Relaxed structures from a DFT study of atomic H adsorbed on Ru(10-15) precovered with 2.4 Me-amd per nm²

They can include metastable forms and reference structures, such as a clean host or a free molecule. Learned potentials proposed many of the starting structures, and made any amorphous part.

A slab (C16H37N8Ru100), relaxed in rev-vdW-DF2 with the first 50 atoms held:
161
Lattice="14.2115 0 0 -6.4626 11.9131 0 0 0 25" pbc="T T F"
Ru 7.378 0.919 6
Ru 6.086 3.301 6
Ru 4.793 5.684 6
Ru 3.501 8.067 6
Ru 2.208 10.449 6
Ru 0.273 0.148 6.134
Ru -1.02 2.53 6.134
Ru -2.312 4.913 6.134
Ru -3.605 7.296 6.134
Ru -4.897 9.678 6.134
Ru 4.793 1.058 6.803
Ru 3.501 3.441 6.803
Ru 2.208 5.824 6.803
Ru 0.916 8.206 6.803
Ru -0.377 10.589 6.803
Ru 11.899 0.287 6.937
Ru 10.607 2.67 6.937
Ru 9.314 5.053 6.937
Ru 8.022 7.435 6.937
Ru 6.729 9.818 6.937
Ru 2.208 1.198 7.607
Ru 0.916 3.581 7.607
Ru -0.377 5.963 7.607
Ru -1.669 8.346 7.607
Ru -2.962 10.729 7.607
Ru 9.314 0.427 7.741
Ru 8.022 2.81 7.741
Ru 6.729 5.192 7.741
Ru 5.437 7.575 7.741
Ru 4.144 9.957 7.741
Ru -0.377 1.338 8.411
Ru -1.669 3.72 8.411
Ru -2.962 6.103 8.411
Ru -4.254 8.485 8.411
Ru -5.547 10.868 8.411
Ru 6.729 0.567 8.544
Ru 5.437 2.949 8.544
Ru 4.144 5.332 8.544
Ru 2.852 7.714 8.544
Ru 1.559 10.097 8.544
Ru 11.25 1.477 9.214
Ru 9.957 3.86 9.214
Ru 8.665 6.242 9.214
Ru 7.372 8.625 9.214
Ru 6.08 11.008 9.214
Ru 4.144 0.706 9.348
Ru 2.852 3.089 9.348
Ru 1.559 5.471 9.348
Ru 0.267 7.854 9.348
Ru -1.026 10.237 9.348
Ru 8.661 1.62 10.019
Ru 7.372 4.001 10.025
Ru 6.086 6.391 10.029
Ru 4.793 8.769 10.02
Ru 3.502 11.146 10.015
Ru 1.57 0.851 10.123
Ru 0.282 3.232 10.125
Ru -1.015 5.613 10.121
Ru -2.31 7.994 10.126
Ru -3.597 10.379 10.121
Ru 6.072 1.754 10.771
Ru 4.785 4.145 10.777
Ru 3.497 6.525 10.764
Ru 2.202 8.908 10.784
Ru 0.917 11.293 10.763
Ru 10.597 5.741 10.942
Ru 8.011 10.515 10.939
Ru 13.172 0.997 10.951
Ru 11.88 3.364 10.954
Ru 9.294 8.136 10.954
Ru 3.488 1.889 11.65
Ru -0.406 9.036 11.646
Ru -1.684 11.426 11.645
Ru 10.578 1.115 11.7
Ru 9.283 3.484 11.725
Ru 2.196 4.264 11.653
Ru 0.897 6.644 11.654
Ru 6.692 8.284 11.732
Ru 5.426 10.656 11.721
Ru 7.979 5.871 11.754
Ru 0.881 2.029 12.338
Ru -0.421 4.388 12.345
Ru -1.7 6.782 12.346
Ru -3.002 9.175 12.345
Ru -4.277 11.533 12.328
Ru 7.927 1.238 12.477
Ru 6.658 3.575 12.475
Ru 5.356 6.028 12.472
Ru 4.075 8.375 12.481
Ru 2.785 10.769 12.469
Ru 12.517 2.199 13.147
Ru 11.355 4.594 13.132
Ru 10.016 6.972 13.086
Ru 7.501 11.758 13.15
Ru 1.605 8.583 13.212
Ru 8.697 9.391 13.152
Ru 5.443 1.369 13.303
Ru 4.186 3.845 13.296
Ru 2.845 6.171 13.287
Ru 0.304 10.936 13.289
H 8.459 6.042 13.444
H 5.244 11.722 14.725
N 11.319 1.872 14.818
H 3.065 1.647 14.9
H 9.999 0.202 14.964
N 10.707 4.108 14.994
H 7.867 7.279 14.985
N 8.014 9.36 15.093
C 11.031 0.498 15.241
N 4.927 0.736 15.185
N 7.762 11.66 15.195
H 0.424 1.791 15.322
H 6.355 3.312 15.275
N 4.533 4.344 15.281
N 2.728 5.798 15.293
H 0.821 6.646 15.32
N 0.175 11.084 15.332
C 10.587 2.834 15.399
H 10.47 6.141 15.427
H 1.838 9.842 15.556
C 3.62 1.148 15.705
H 8.987 5.181 15.679
C 7.746 8.072 15.732
C 10.085 5.167 15.784
C 7.796 10.473 15.811
C -0.821 11.772 15.908
H 3.03 0.271 16.023
C 0.117 0.973 15.989
H 8.86 1.741 16.022
C 5.751 3.913 15.968
C 3.694 5.144 15.954
C 1.62 6.4 16.034
H 6.707 8.016 16.108
C 1.04 10.271 16.183
H 11.159 0.367 16.332
H 6.359 4.779 16.292
H 13.362 1.269 16.432
H 3.699 1.859 16.548
C 9.578 2.457 16.458
H 1.919 7.331 16.549
H 8.438 7.872 16.571
H 0.491 9.44 16.66
H 0.866 0.88 16.793
H 9.013 3.32 16.819
H 1.197 5.699 16.776
H 5.536 3.288 16.855
H 10.353 5.09 16.853
H 1.528 10.871 16.975
H 10.051 1.963 17.321
C 7.571 10.356 17.299
C 3.882 5.331 17.44
C -1.159 11.52 17.357
H 6.706 9.704 17.495
H -1.672 10.549 17.466
H 4.865 5.791 17.635
H 4.652 0.383 17.768
H 8.438 9.895 17.799
H 7.373 11.325 17.765
H 3.116 5.976 17.876
H 3.871 4.366 17.97
H -0.249 11.474 17.97

A slab (C16H37N8Ru100), relaxed in rev-vdW-DF2 with the first 50 atoms held:
161
Lattice="14.2115 0 0 -6.4626 11.9131 0 0 0 25" pbc="T T F"
Ru 7.378 0.919 6
Ru 6.086 3.301 6
Ru 4.793 5.684 6
Ru 3.501 8.067 6
Ru 2.208 10.449 6
Ru 0.273 0.148 6.134
Ru -1.02 2.53 6.134
Ru -2.312 4.913 6.134
Ru -3.605 7.296 6.134
Ru -4.897 9.678 6.134
Ru 4.793 1.058 6.803
Ru 3.501 3.441 6.803
Ru 2.208 5.824 6.803
Ru 0.916 8.206 6.803
Ru -0.377 10.589 6.803
Ru 11.899 0.287 6.937
Ru 10.607 2.67 6.937
Ru 9.314 5.053 6.937
Ru 8.022 7.435 6.937
Ru 6.729 9.818 6.937
Ru 2.208 1.198 7.607
Ru 0.916 3.581 7.607
Ru -0.377 5.963 7.607
Ru -1.669 8.346 7.607
Ru -2.962 10.729 7.607
Ru 9.314 0.427 7.741
Ru 8.022 2.81 7.741
Ru 6.729 5.192 7.741
Ru 5.437 7.575 7.741
Ru 4.144 9.957 7.741
Ru -0.377 1.338 8.411
Ru -1.669 3.72 8.411
Ru -2.962 6.103 8.411
Ru -4.254 8.485 8.411
Ru -5.547 10.868 8.411
Ru 6.729 0.567 8.544
Ru 5.437 2.949 8.544
Ru 4.144 5.332 8.544
Ru 2.852 7.714 8.544
Ru 1.559 10.097 8.544
Ru 11.25 1.477 9.214
Ru 9.957 3.86 9.214
Ru 8.665 6.242 9.214
Ru 7.372 8.625 9.214
Ru 6.08 11.008 9.214
Ru 4.144 0.706 9.348
Ru 2.852 3.089 9.348
Ru 1.559 5.471 9.348
Ru 0.267 7.854 9.348
Ru -1.026 10.237 9.348
Ru 8.671 1.622 10.023
Ru 7.377 4.005 10.018
Ru 6.087 6.38 10.013
Ru 4.785 8.765 10.02
Ru 3.493 11.151 10.025
Ru 1.572 0.85 10.122
Ru 0.278 3.23 10.121
Ru -1.01 5.614 10.118
Ru -2.308 8 10.121
Ru -3.595 10.378 10.124
Ru 6.085 1.762 10.759
Ru 4.788 4.143 10.786
Ru 3.502 6.52 10.762
Ru 2.195 8.904 10.771
Ru 0.903 11.297 10.775
Ru 13.18 0.973 10.944
Ru 11.883 3.371 10.946
Ru 10.598 5.753 10.939
Ru 9.296 8.146 10.955
Ru 8.001 10.511 10.964
Ru 2.183 4.274 11.648
Ru 0.899 6.656 11.642
Ru -0.391 9.037 11.648
Ru 10.578 1.129 11.729
Ru 3.483 1.882 11.655
Ru 9.286 3.508 11.731
Ru 8.012 5.891 11.719
Ru 6.713 8.258 11.696
Ru 5.413 10.65 11.737
Ru -1.68 11.412 11.655
Ru 0.878 2.026 12.344
Ru -0.414 4.401 12.339
Ru -1.689 6.777 12.326
Ru -2.997 9.174 12.341
Ru -4.285 11.537 12.344
Ru 7.967 1.259 12.467
Ru 6.665 3.609 12.48
Ru 5.375 6.005 12.469
Ru 4.05 8.374 12.496
Ru 2.775 10.748 12.493
Ru 12.588 2.208 13.087
Ru 11.28 4.607 13.138
Ru 7.479 11.755 13.126
Ru 4.197 3.817 13.214
Ru 10.091 6.983 13.153
Ru 8.647 9.355 13.155
H 4.413 10.103 13.242
Ru 5.436 1.413 13.283
Ru 2.885 6.168 13.291
Ru 1.548 8.508 13.299
Ru 0.301 10.993 13.296
H 7.844 6.973 14.741
N 7.415 9.029 14.807
H 10.387 2.453 14.868
H 6.122 7.336 14.918
H -0.845 8.743 14.892
N 6.748 11.251 14.949
N 10.549 4.525 15.055
N 10.311 6.824 15.2
C 7.138 7.653 15.229
N 1.037 7.877 15.183
N 5.32 1.061 15.29
H 12.839 1.366 15.307
H 3.426 1.938 15.324
N 2.776 6.345 15.333
H 2.416 10.385 15.308
N 0.635 11.485 15.288
H 11.371 0.337 15.369
H -3.477 8.861 15.381
C 6.636 9.977 15.352
C 12.445 0.378 15.625
C 10.25 3.221 15.642
H 4.465 5.139 15.561
C -0.274 8.273 15.704
C 10.316 5.623 15.791
C 1.775 7.027 15.911
H 4.899 8.855 15.892
C 6.277 0.396 15.954
C 4.232 1.696 16.032
H 9.197 3.157 15.974
H -0.844 7.392 16.047
C -3.801 8.03 16.024
C 1.837 11.026 15.985
C 3.673 5.573 16.191
H 7.229 7.53 16.325
H 2.478 11.878 16.283
C 5.588 9.578 16.363
H 4.552 2.634 16.521
H 10.91 2.987 16.498
H 9.441 8.323 16.462
H -0.204 9.006 16.53
H 12.566 0.343 16.723
H 3.147 4.747 16.703
H 4.994 10.429 16.706
H 3.808 1.02 16.795
H -3.064 7.912 16.837
H 1.6 10.439 16.891
H 4.162 6.205 16.956
H 6.032 9.084 17.242
C 10.04 5.473 17.267
C 6.474 0.596 17.438
H 9.166 4.821 17.417
C 1.47 6.8 17.372
H 1.026 5.801 17.522
H 7.479 1.006 17.628
H 9.83 6.432 17.748
H 10.887 4.996 17.786
H 0.774 7.546 17.766
H 5.742 1.288 17.862
H 2.39 6.837 17.972
H -0.053 11.555 17.984

A slab (C16H37N8Ru100), relaxed in rev-vdW-DF2 with the first 50 atoms held:
161
Lattice="14.2115 0 0 -6.4626 11.9131 0 0 0 25" pbc="T T F"
Ru 7.378 0.919 6
Ru 6.086 3.301 6
Ru 4.793 5.684 6
Ru 3.501 8.067 6
Ru 2.208 10.449 6
Ru 0.273 0.148 6.134
Ru -1.02 2.53 6.134
Ru -2.312 4.913 6.134
Ru -3.605 7.296 6.134
Ru -4.897 9.678 6.134
Ru 4.793 1.058 6.803
Ru 3.501 3.441 6.803
Ru 2.208 5.824 6.803
Ru 0.916 8.206 6.803
Ru -0.377 10.589 6.803
Ru 11.899 0.287 6.937
Ru 10.607 2.67 6.937
Ru 9.314 5.053 6.937
Ru 8.022 7.435 6.937
Ru 6.729 9.818 6.937
Ru 2.208 1.198 7.607
Ru 0.916 3.581 7.607
Ru -0.377 5.963 7.607
Ru -1.669 8.346 7.607
Ru -2.962 10.729 7.607
Ru 9.314 0.427 7.741
Ru 8.022 2.81 7.741
Ru 6.729 5.192 7.741
Ru 5.437 7.575 7.741
Ru 4.144 9.957 7.741
Ru -0.377 1.338 8.411
Ru -1.669 3.72 8.411
Ru -2.962 6.103 8.411
Ru -4.254 8.485 8.411
Ru -5.547 10.868 8.411
Ru 6.729 0.567 8.544
Ru 5.437 2.949 8.544
Ru 4.144 5.332 8.544
Ru 2.852 7.714 8.544
Ru 1.559 10.097 8.544
Ru 11.25 1.477 9.214
Ru 9.957 3.86 9.214
Ru 8.665 6.242 9.214
Ru 7.372 8.625 9.214
Ru 6.08 11.008 9.214
Ru 4.144 0.706 9.348
Ru 2.852 3.089 9.348
Ru 1.559 5.471 9.348
Ru 0.267 7.854 9.348
Ru -1.026 10.237 9.348
Ru 8.671 1.622 10.023
Ru 7.377 4.004 10.017
Ru 6.087 6.38 10.013
Ru 4.785 8.765 10.02
Ru 3.493 11.151 10.025
Ru 1.572 0.85 10.122
Ru 0.278 3.23 10.121
Ru -1.01 5.614 10.118
Ru -2.309 8 10.12
Ru -3.595 10.378 10.124
Ru 6.085 1.761 10.76
Ru 4.788 4.143 10.786
Ru 3.502 6.52 10.762
Ru 2.195 8.904 10.771
Ru 0.903 11.297 10.775
Ru 13.18 0.973 10.944
Ru 11.882 3.371 10.946
Ru 10.597 5.753 10.939
Ru 9.296 8.146 10.955
Ru 8.001 10.51 10.963
Ru 2.183 4.274 11.648
Ru 0.899 6.656 11.642
Ru -0.391 9.036 11.648
Ru 10.578 1.129 11.729
Ru 3.483 1.882 11.655
Ru 9.285 3.507 11.73
Ru 8.012 5.891 11.719
Ru 6.713 8.258 11.695
Ru 5.412 10.649 11.737
Ru -1.68 11.412 11.655
Ru 0.879 2.027 12.344
Ru -0.414 4.401 12.339
Ru -1.69 6.776 12.325
Ru -2.998 9.173 12.342
Ru -4.285 11.536 12.345
Ru 7.967 1.259 12.468
Ru 6.665 3.609 12.48
Ru 5.374 6.005 12.468
Ru 4.049 8.374 12.497
Ru 2.775 10.748 12.494
Ru 12.588 2.208 13.087
Ru 11.279 4.606 13.138
Ru 7.48 11.756 13.126
Ru 4.196 3.817 13.214
Ru 10.091 6.983 13.153
Ru 8.647 9.355 13.155
H 4.415 10.104 13.244
Ru 5.437 1.413 13.284
Ru 2.884 6.168 13.291
Ru 1.549 8.508 13.299
Ru 0.302 10.993 13.297
H 7.83 6.974 14.736
N 7.414 9.033 14.808
H 10.378 2.444 14.86
H 6.111 7.348 14.922
H -0.855 8.752 14.878
N 6.757 11.257 14.954
N 10.535 4.517 15.05
N 10.299 6.816 15.2
C 7.131 7.657 15.228
N 1.016 7.866 15.175
N 5.319 1.058 15.291
H 12.858 1.375 15.31
H 3.436 1.958 15.322
N 2.752 6.331 15.332
H 2.406 10.369 15.317
N 0.631 11.478 15.291
H 11.388 0.35 15.391
H -3.485 8.851 15.391
C 6.643 9.983 15.358
C 12.465 0.388 15.635
C 10.227 3.212 15.63
H 4.442 5.129 15.569
C -0.297 8.264 15.688
C 10.295 5.613 15.787
H 9.167 3.148 15.943
C 1.741 7.004 15.902
H 4.909 8.865 15.92
C 6.271 0.388 15.957
C 4.232 1.696 16.034
H -0.879 7.382 16.009
C -3.815 8.019 16.029
C 1.827 11.011 15.992
C 3.636 5.547 16.192
H 7.225 7.531 16.324
H 2.472 11.859 16.293
C 5.602 9.59 16.38
H 4.56 2.623 16.538
H 10.872 2.978 16.498
H 9.426 8.314 16.462
H -0.23 8.98 16.528
H 12.596 0.356 16.732
H 3.105 4.708 16.677
H 5.012 10.444 16.721
H 3.794 1.013 16.783
H -3.084 7.895 16.846
H 1.584 10.424 16.896
H 4.108 6.166 16.978
C 9.999 5.458 17.259
H 6.054 9.103 17.258
C 6.46 0.579 17.443
H 9.113 4.818 17.392
C 1.402 6.748 17.351
H 0.909 5.767 17.462
H 7.465 0.983 17.642
H 9.798 6.417 17.744
H 10.832 4.964 17.784
H 0.733 7.512 17.757
H 5.728 1.27 17.868
H 2.311 6.724 17.967
H -0.073 11.534 17.983

A slab (C16H37N8Ru100), relaxed in rev-vdW-DF2 with the first 50 atoms held:
161
Lattice="14.2115 0 0 -6.4626 11.9131 0 0 0 25" pbc="T T F"
Ru 7.378 0.919 6
Ru 6.086 3.301 6
Ru 4.793 5.684 6
Ru 3.501 8.067 6
Ru 2.208 10.449 6
Ru 0.273 0.148 6.134
Ru -1.02 2.53 6.134
Ru -2.312 4.913 6.134
Ru -3.605 7.296 6.134
Ru -4.897 9.678 6.134
Ru 4.793 1.058 6.803
Ru 3.501 3.441 6.803
Ru 2.208 5.824 6.803
Ru 0.916 8.206 6.803
Ru -0.377 10.589 6.803
Ru 11.899 0.287 6.937
Ru 10.607 2.67 6.937
Ru 9.314 5.053 6.937
Ru 8.022 7.435 6.937
Ru 6.729 9.818 6.937
Ru 2.208 1.198 7.607
Ru 0.916 3.581 7.607
Ru -0.377 5.963 7.607
Ru -1.669 8.346 7.607
Ru -2.962 10.729 7.607
Ru 9.314 0.427 7.741
Ru 8.022 2.81 7.741
Ru 6.729 5.192 7.741
Ru 5.437 7.575 7.741
Ru 4.144 9.957 7.741
Ru -0.377 1.338 8.411
Ru -1.669 3.72 8.411
Ru -2.962 6.103 8.411
Ru -4.254 8.485 8.411
Ru -5.547 10.868 8.411
Ru 6.729 0.567 8.544
Ru 5.437 2.949 8.544
Ru 4.144 5.332 8.544
Ru 2.852 7.714 8.544
Ru 1.559 10.097 8.544
Ru 11.25 1.477 9.214
Ru 9.957 3.86 9.214
Ru 8.665 6.242 9.214
Ru 7.372 8.625 9.214
Ru 6.08 11.008 9.214
Ru 4.144 0.706 9.348
Ru 2.852 3.089 9.348
Ru 1.559 5.471 9.348
Ru 0.267 7.854 9.348
Ru -1.026 10.237 9.348
Ru 8.674 1.624 10.025
Ru 7.376 4.004 10.017
Ru 6.088 6.381 10.02
Ru 4.784 8.768 10.022
Ru 3.493 11.149 10.018
Ru 1.571 0.85 10.12
Ru 0.277 3.23 10.12
Ru -1.01 5.614 10.119
Ru -2.309 8 10.122
Ru -3.596 10.378 10.125
Ru 6.085 1.763 10.759
Ru 4.787 4.133 10.78
Ru 3.501 6.527 10.769
Ru 2.186 8.907 10.758
Ru 0.911 11.293 10.78
Ru 13.184 0.974 10.937
Ru 11.882 3.371 10.946
Ru 10.598 5.754 10.938
Ru 9.291 8.146 10.964
Ru 8.003 10.507 10.965
Ru 2.178 4.268 11.643
Ru 0.897 6.66 11.642
Ru 10.581 1.115 11.73
Ru 3.482 1.882 11.655
Ru 9.287 3.508 11.733
Ru 8.021 5.883 11.722
Ru 6.716 8.272 11.715
Ru -0.385 9.037 11.652
Ru 5.401 10.658 11.722
Ru -1.68 11.413 11.653
Ru 0.874 2.024 12.343
Ru -0.414 4.4 12.341
Ru -1.686 6.777 12.325
Ru -2.994 9.179 12.342
Ru -4.286 11.54 12.344
Ru 7.963 1.26 12.468
Ru 6.669 3.613 12.477
Ru 5.364 5.989 12.493
Ru 4.037 8.392 12.501
Ru 2.794 10.745 12.466
Ru 12.581 2.202 13.084
Ru 11.278 4.609 13.139
Ru 7.469 11.752 13.121
Ru 4.19 3.81 13.212
Ru 10.098 6.985 13.156
H 5.673 7.739 13.178
Ru 8.667 9.367 13.166
Ru 5.435 1.409 13.282
Ru 2.869 6.161 13.283
Ru 1.57 8.52 13.302
Ru 0.314 10.996 13.297
H 7.89 6.999 14.767
H 10.372 2.494 14.909
H -0.803 8.768 14.911
N 7.493 9.06 14.865
N 6.757 11.264 14.956
N 10.59 4.563 15.074
N 10.399 6.866 15.199
N 1.076 7.897 15.191
N 5.334 1.056 15.292
H 12.796 1.38 15.258
H 3.43 1.912 15.329
N 2.793 6.34 15.33
H 6.241 7.375 15.276
H -3.288 8.883 15.331
H 2.481 10.458 15.274
N 0.666 11.501 15.28
H 11.359 0.312 15.38
C 7.292 7.695 15.365
C 6.699 10.001 15.401
H 4.474 5.12 15.538
C 12.436 0.389 15.613
C 10.282 3.27 15.681
C -0.227 8.3 15.721
C 10.405 5.674 15.806
C 1.813 7.04 15.915
C 6.299 0.4 15.952
C 4.238 1.675 16.037
C -3.653 8.085 15.993
H 4.918 8.967 15.96
C 1.883 11.066 15.966
H 9.241 3.235 16.054
H -0.796 7.421 16.07
C 3.69 5.558 16.175
H 8.959 0.017 16.284
H 7.599 7.601 16.424
H 9.606 8.44 16.42
C 5.682 9.603 16.445
H 4.547 2.613 16.532
H 10.968 3.026 16.514
H -0.151 9.034 16.544
H 12.582 0.397 16.709
H 3.163 4.734 16.689
H 3.821 0.989 16.795
H -2.925 7.952 16.812
H 4.192 6.181 16.94
H 1.667 10.448 16.857
H 5.169 10.464 16.88
C 10.184 5.546 17.293
H 6.133 9.016 17.257
C 6.499 0.598 17.435
C 1.522 6.83 17.382
H 9.309 4.907 17.485
H 1.053 5.844 17.544
H 7.483 1.057 17.619
H 11.046 5.066 17.785
H 10.004 6.514 17.768
H 0.851 7.596 17.782
H 5.737 1.248 17.872
H 2.45 6.845 17.969
H 0.027 11.55 17.973
